According to harmonic transition-state theory on rev-vdW-DF2, the reaction RhO(MeCp)* → Rh(MeCp)* + O* on Rh(100) (remark: this method missed its lab check on barriers; a bond is so stretched that an adsorbate may be little more than its pieces) has a log10 of the forward rate constant in s⁻¹ (200 °C) of 8.8, a log10 of the forward rate constant in s⁻¹ (300 °C) of 9.5 and a log10 of the forward rate constant in s⁻¹ (400 °C) of 9.9.